Computed values

Task: estimate the r2SCAN+rVV10 shifted to the HSE06 gap result for K4ZnCl6 [R-3c].
Answer: direct absorption onset at α = 1 μm⁻¹ 5.98 eV, theoretical energy difference ΔE (absorption onset minus band gap) 0.22 eV, direct absorption onset at α = 10 μm⁻¹ 6.41 eV, coefficient of direct absorption for 589 nm light 0.00 per μm and ideal PCE at 0.5 μm absorber thickness (direct transitions only) 0.0 %

Q: What does r2SCAN+U shifted to the HSE06 gap give for orthorhombic LiFeGeO4 [Imma]?
A: The direct absorption onset at α = 1 μm⁻¹ is 3.46 eV, the theoretical energy difference ΔE (absorption onset minus band gap) is 0.53 eV, the direct absorption onset at α = 10 μm⁻¹ is 4.56 eV, the coefficient of direct absorption for 589 nm light is 0.00 per μm and the ideal PCE at 0.5 μm absorber thickness (direct transitions only) is 1.4 %.

Task: estimate the r2SCAN shifted to the HSE06 gap result for monoclinic Rb3CuO2 [P21/c].
Answer: direct absorption onset at α = 1 μm⁻¹ 3.63 eV, theoretical energy difference ΔE (absorption onset minus band gap) 0.57 eV, direct absorption onset at α = 10 μm⁻¹ 4.61 eV, coefficient of direct absorption for 589 nm light 0.00 per μm and ideal PCE at 0.5 μm absorber thickness (direct transitions only) 1.1 %

Q: What does r2SCAN+rVV10 shifted to the HSE06 gap give for Na2CaCuBr5 [Cmc21]?
A: The direct absorption onset at α = 1 μm⁻¹ is 3.88 eV, the theoretical energy difference ΔE (absorption onset minus band gap) is 0.24 eV, the direct absorption onset at α = 10 μm⁻¹ is 5.30 eV, the coefficient of direct absorption for 589 nm light is 0.00 per μm and the ideal PCE at 0.5 μm absorber thickness (direct transitions only) is 0.4 %.

Q: What does r2SCAN shifted to the HSE06 gap give for trigonal GaSnSbO6 [P-31c]?
A: The direct absorption onset at α = 1 μm⁻¹ is 3.11 eV, the theoretical energy difference ΔE (absorption onset minus band gap) is 0.11 eV, the direct absorption onset at α = 10 μm⁻¹ is 5.58 eV, the coefficient of direct absorption for 589 nm light is 0.00 per μm and the ideal PCE at 0.5 μm absorber thickness (direct transitions only) is 3.3 %.

Task: estimate the r2SCAN shifted to the HSE06 gap + spin-orbit coupling result for Cs3TlMg2Br8 [P-3m1].
Answer: direct absorption onset at α = 1 μm⁻¹ 4.65 eV, theoretical energy difference ΔE (absorption onset minus band gap) 0.22 eV, direct absorption onset at α = 10 μm⁻¹ 4.65 eV, coefficient of direct absorption for 589 nm light 0.00 per μm and ideal PCE at 0.5 μm absorber thickness (direct transitions only) 0.0 %

Task: estimate the r2SCAN+rVV10 shifted to the HSE06 gap result for monoclinic Pb(SH)Br [C2/m].
Answer: direct absorption onset at α = 1 μm⁻¹ 3.10 eV, theoretical energy difference ΔE (absorption onset minus band gap) 0.23 eV, direct absorption onset at α = 10 μm⁻¹ 3.88 eV, coefficient of direct absorption for 589 nm light 0.00 per μm and ideal PCE at 0.5 μm absorber thickness (direct transitions only) 3.0 %

Q: What does r2SCAN+rVV10 shifted to the HSE06 gap give for monoclinic B18H16S2 [P21/c]?
A: The direct absorption onset at α = 1 μm⁻¹ is 5.08 eV, the theoretical energy difference ΔE (absorption onset minus band gap) is 0.02 eV, the direct absorption onset at α = 10 μm⁻¹ is 5.18 eV, the coefficient of direct absorption for 589 nm light is 0.00 per μm and the ideal PCE at 0.5 μm absorber thickness (direct transitions only) is 0.0 %.

Q: What does r2SCAN+rVV10 shifted to the HSE06 gap give for orthorhombic Hg(ClO3)(OH) [Pbcm]?
A: The direct absorption onset at α = 1 μm⁻¹ is 4.65 eV, the theoretical energy difference ΔE (absorption onset minus band gap) is 0.23 eV, the direct absorption onset at α = 10 μm⁻¹ is 5.62 eV, the coefficient of direct absorption for 589 nm light is 0.00 per μm and the ideal PCE at 0.5 μm absorber thickness (direct transitions only) is 0.0 %.

Q: What does r2SCAN+U+rVV10 shifted to the HSE06 gap give for V2I3Br [C2/m]?
A: The direct absorption onset at α = 1 μm⁻¹ is 3.77 eV, the theoretical energy difference ΔE (absorption onset minus band gap) is 0.11 eV, the direct absorption onset at α = 10 μm⁻¹ is 4.21 eV, the coefficient of direct absorption for 589 nm light is 0.00 per μm and the ideal PCE at 0.5 μm absorber thickness (direct transitions only) is 0.3 %.

Q: What does r2SCAN+rVV10 shifted to the HSE06 gap give for rhombohedral Cs4Rb3KBr8 [R-3m]?
A: The direct absorption onset at α = 1 μm⁻¹ is 5.55 eV, the theoretical energy difference ΔE (absorption onset minus band gap) is 0.02 eV, the direct absorption onset at α = 10 μm⁻¹ is 6.30 eV, the coefficient of direct absorption for 589 nm light is 0.00 per μm and the ideal PCE at 0.5 μm absorber thickness (direct transitions only) is 0.0 %.

Task: estimate the r2SCAN+rVV10 shifted to the HSE06 gap result for triclinic C7H16AgB11N4 [P-1].
Answer: direct absorption onset at α = 1 μm⁻¹ 6.03 eV, theoretical energy difference ΔE (absorption onset minus band gap) 0.05 eV, direct absorption onset at α = 10 μm⁻¹ 6.28 eV, coefficient of direct absorption for 589 nm light 0.00 per μm and ideal PCE at 0.5 μm absorber thickness (direct transitions only) 0.0 %

Task: estimate the r2SCAN shifted to the HSE06 gap result for CuPtF6 [P-1].
Answer: direct absorption onset at α = 1 μm⁻¹ 3.57 eV, theoretical energy difference ΔE (absorption onset minus band gap) 0.03 eV, direct absorption onset at α = 10 μm⁻¹ 4.40 eV, coefficient of direct absorption for 589 nm light 0.00 per μm and ideal PCE at 0.5 μm absorber thickness (direct transitions only) 0.9 %

Task: estimate the r2SCAN shifted to the HSE06 gap result for Cs3Pb2F7 [I4/mmm].
Answer: direct absorption onset at α = 1 μm⁻¹ 4.23 eV, theoretical energy difference ΔE (absorption onset minus band gap) 0.01 eV, direct absorption onset at α = 10 μm⁻¹ 5.16 eV, coefficient of direct absorption for 589 nm light 0.00 per μm and ideal PCE at 0.5 μm absorber thickness (direct transitions only) 0.0 %

Q: What does r2SCAN shifted to the HSE06 gap give for monoclinic GeAs2O4 [P21/c]?
A: The direct absorption onset at α = 1 μm⁻¹ is 4.25 eV, the theoretical energy difference ΔE (absorption onset minus band gap) is 0.27 eV, the direct absorption onset at α = 10 μm⁻¹ is 4.63 eV, the coefficient of direct absorption for 589 nm light is 0.00 per μm and the ideal PCE at 0.5 μm absorber thickness (direct transitions only) is 0.0 %.

Q: What does r2SCAN+rVV10 shifted to the HSE06 gap give for C19H10BrCl3O [P-1]?
A: The direct absorption onset at α = 1 μm⁻¹ is 3.14 eV, the theoretical energy difference ΔE (absorption onset minus band gap) is 0.15 eV, the direct absorption onset at α = 10 μm⁻¹ is 3.91 eV, the coefficient of direct absorption for 589 nm light is 0.00 per μm and the ideal PCE at 0.5 μm absorber thickness (direct transitions only) is 2.9 %.

Q: What does r2SCAN+rVV10 shifted to the HSE06 gap give for monoclinic LiHAt [C2/m]?
A: The direct absorption onset at α = 1 μm⁻¹ is 4.97 eV, the theoretical energy difference ΔE (absorption onset minus band gap) is 0.02 eV, the direct absorption onset at α = 10 μm⁻¹ is 5.08 eV, the coefficient of direct absorption for 589 nm light is 0.00 per μm and the ideal PCE at 0.5 μm absorber thickness (direct transitions only) is 0.0 %.

Task: estimate the r2SCAN+rVV10 shifted to the HSE06 gap result for triclinic C16H13BrO [P-1].
Answer: direct absorption onset at α = 1 μm⁻¹ 3.31 eV, theoretical energy difference ΔE (absorption onset minus band gap) 0.07 eV, direct absorption onset at α = 10 μm⁻¹ 3.39 eV, coefficient of direct absorption for 589 nm light 0.00 per μm and ideal PCE at 0.5 μm absorber thickness (direct transitions only) 2.1 %

Task: estimate the r2SCAN+rVV10 shifted to the HSE06 gap result for CaSb2F12 [P-1].
Answer: direct absorption onset at α = 1 μm⁻¹ 7.54 eV, theoretical energy difference ΔE (absorption onset minus band gap) 0.07 eV, direct absorption onset at α = 10 μm⁻¹ 8.02 eV, coefficient of direct absorption for 589 nm light 0.00 per μm and ideal PCE at 0.5 μm absorber thickness (direct transitions only) 0.0 %

Q: What does r2SCAN+rVV10 shifted to the HSE06 gap give for triclinic C9H13N5S2 [P-1]?
A: The direct absorption onset at α = 1 μm⁻¹ is 3.91 eV, the theoretical energy difference ΔE (absorption onset minus band gap) is 0.06 eV, the direct absorption onset at α = 10 μm⁻¹ is 3.99 eV, the coefficient of direct absorption for 589 nm light is 0.00 per μm and the ideal PCE at 0.5 μm absorber thickness (direct transitions only) is 0.1 %.

Q: What does r2SCAN+U+rVV10 shifted to the HSE06 gap give for trigonal Tl3Mn2SnCl9 [P-3m1]?
A: The direct absorption onset at α = 1 μm⁻¹ is 3.80 eV, the theoretical energy difference ΔE (absorption onset minus band gap) is 0.23 eV, the direct absorption onset at α = 10 μm⁻¹ is 3.96 eV, the coefficient of direct absorption for 589 nm light is 0.00 per μm and the ideal PCE at 0.5 μm absorber thickness (direct transitions only) is 0.3 %.

Q: What does r2SCAN shifted to the HSE06 gap + spin-orbit coupling give for monoclinic K3Y2BiO6 [C2/m]?
A: The direct absorption onset at α = 1 μm⁻¹ is 3.87 eV, the theoretical energy difference ΔE (absorption onset minus band gap) is 0.03 eV, the direct absorption onset at α = 10 μm⁻¹ is 3.87 eV, the coefficient of direct absorption for 589 nm light is 0.00 per μm and the ideal PCE at 0.5 μm absorber thickness (direct transitions only) is 0.1 %.

Task: estimate the r2SCAN+rVV10 shifted to the HSE06 gap result for monoclinic CF4 [C2/c].
Answer: direct absorption onset at α = 1 μm⁻¹ 12.96 eV, theoretical energy difference ΔE (absorption onset minus band gap) 0.81 eV, direct absorption onset at α = 10 μm⁻¹ 13.29 eV, coefficient of direct absorption for 589 nm light 0.00 per μm and ideal PCE at 0.5 μm absorber thickness (direct transitions only) 0.0 %

Task: estimate the r2SCAN+rVV10 shifted to the HSE06 gap result for triclinic C8H14N4S [P-1].
Answer: direct absorption onset at α = 1 μm⁻¹ 4.49 eV, theoretical energy difference ΔE (absorption onset minus band gap) 0.01 eV, direct absorption onset at α = 10 μm⁻¹ 4.64 eV, coefficient of direct absorption for 589 nm light 0.00 per μm and ideal PCE at 0.5 μm absorber thickness (direct transitions only) 0.0 %

Task: estimate the r2SCAN+rVV10 shifted to the HSE06 gap result for monoclinic YPuBr6 [C2].
Answer: direct absorption onset at α = 1 μm⁻¹ 5.22 eV, theoretical energy difference ΔE (absorption onset minus band gap) 1.76 eV, direct absorption onset at α = 10 μm⁻¹ 5.55 eV, coefficient of direct absorption for 589 nm light 0.00 per μm and ideal PCE at 0.5 μm absorber thickness (direct transitions only) 0.2 %

Task: estimate the r2SCAN+rVV10 shifted to the HSE06 gap result for monoclinic C14H18MgO [C2/c].
Answer: direct absorption onset at α = 1 μm⁻¹ 5.11 eV, theoretical energy difference ΔE (absorption onset minus band gap) 0.09 eV, direct absorption onset at α = 10 μm⁻¹ 5.96 eV, coefficient of direct absorption for 589 nm light 0.00 per μm and ideal PCE at 0.5 μm absorber thickness (direct transitions only) 0.0 %

Task: estimate the r2SCAN shifted to the HSE06 gap result for orthorhombic Na2LuMoO4(PO4) [Ibca].
Answer: direct absorption onset at α = 1 μm⁻¹ 5.76 eV, theoretical energy difference ΔE (absorption onset minus band gap) 0.05 eV, direct absorption onset at α = 10 μm⁻¹ 6.04 eV, coefficient of direct absorption for 589 nm light 0.00 per μm and ideal PCE at 0.5 μm absorber thickness (direct transitions only) 0.0 %

Q: What does r2SCAN+rVV10 shifted to the HSE06 gap give for monoclinic C5H12ClNO [P21/c]?
A: The direct absorption onset at α = 1 μm⁻¹ is 7.60 eV, the theoretical energy difference ΔE (absorption onset minus band gap) is 0.21 eV, the direct absorption onset at α = 10 μm⁻¹ is 7.75 eV, the coefficient of direct absorption for 589 nm light is 0.00 per μm and the ideal PCE at 0.5 μm absorber thickness (direct transitions only) is 0.0 %.

Task: estimate the r2SCAN+rVV10 shifted to the HSE06 gap result for orthorhombic C5H5NO5S [P212121].
Answer: direct absorption onset at α = 1 μm⁻¹ 6.38 eV, theoretical energy difference ΔE (absorption onset minus band gap) 0.13 eV, direct absorption onset at α = 10 μm⁻¹ 7.03 eV, coefficient of direct absorption for 589 nm light 0.00 per μm and ideal PCE at 0.5 μm absorber thickness (direct transitions only) 0.0 %

Task: estimate the r2SCAN shifted to the HSE06 gap result for orthorhombic K2Cu2(SO4)3 [P212121].
Answer: direct absorption onset at α = 1 μm⁻¹ 3.81 eV, theoretical energy difference ΔE (absorption onset minus band gap) 0.22 eV, direct absorption onset at α = 10 μm⁻¹ 4.68 eV, coefficient of direct absorption for 589 nm light 0.00 per μm and ideal PCE at 0.5 μm absorber thickness (direct transitions only) 0.2 %

Task: estimate the r2SCAN+rVV10 shifted to the HSE06 gap result for rhombohedral C15H21Br3 [R3].
Answer: direct absorption onset at α = 1 μm⁻¹ 4.52 eV, theoretical energy difference ΔE (absorption onset minus band gap) 0.04 eV, direct absorption onset at α = 10 μm⁻¹ 4.53 eV, coefficient of direct absorption for 589 nm light 0.00 per μm and ideal PCE at 0.5 μm absorber thickness (direct transitions only) 0.0 %

Task: estimate the r2SCAN+rVV10 shifted to the HSE06 gap result for tetragonal Rb2SbBr5 [I4mm].
Answer: direct absorption onset at α = 1 μm⁻¹ 3.69 eV, theoretical energy difference ΔE (absorption onset minus band gap) 0.28 eV, direct absorption onset at α = 10 μm⁻¹ 3.76 eV, coefficient of direct absorption for 589 nm light 0.00 per μm and ideal PCE at 0.5 μm absorber thickness (direct transitions only) 0.5 %